Computed values

Calculations on NbCoGe in No. 62 with GGA-PBE yield a magnetic moment per atom of 0.00 μ_B/atom.